Simulation summary

crystal & system & method & remark & result \\
\hline
NH2- and NH-covered beta-phase Si3N4(0001) (6.0 and 6.0 per nm², respectively) & surface N atom (bonded to H and Si, and to Si of the adsorbate; donating an H bond to N; level with the adsorbate-free surface's top heavy atom) beside the adsorbed product of the step N-H* + SiHCl3 → N-SiHCl2* + HCl, surface coverage 0.67 nm⁻² & HSE06 ΔSCF on r²SCAN+rVV10 geometries & its lab check passed, but had no case like this; the product may have lower forms & EB(N 1s) (adsorbate-free surface E_vac = 0, calibrated to one experimental line) 401.70 eV; EB(N 1s) − EB(substrate N 1s) 1.26 eV \\
a-Al2O3 with OH coverage of 7.2 nm⁻² & N atom (bonded to 2 C and Si; one of 2 alike) of intact adsorbed SiH(NMe2)3, surface coverage 0.90 nm⁻² & PBEsol ΔSCF on r²SCAN+rVV10 geometries & its lab check passed, but had no case like this; one small patch, and a learned potential made the glass; the surface is metastable, as it has a lower form & EB(N 1s) (adsorbate-free surface E_vac = 0, calibrated to one experimental line) 404.50 eV \\
Si3N4 layer on the (1-100) surface of GaN & mean line of the regular N atoms inside the amorphous Si3N4 in a stack & r²SCAN ΔSCF on HSE06 geometries & one small model of the interface; includes this model's interface dipole & nitrogen 1s core-electron binding energy (ref. GaN VBM, single-line experimental calibration) 395.44 eV \\
amorphous SiO2 surface at a coverage of 4.1 Si-CH3 groups per nm² & N atom (in a molecule with no bond to the surface; bonded to 2 C and Sn; one of 4 alike) of intact adsorbed Sn(NMe2)4, surface coverage 0.69 nm⁻² & PBEsol ΔSCF on r²SCAN+rVV10 geometries & its lab check passed, but had no case like this; one small patch, and a learned potential made the glass & EB(N 1s) (adsorbate-free surface E_vac = 0, calibrated to one experimental line) 402.91 eV \\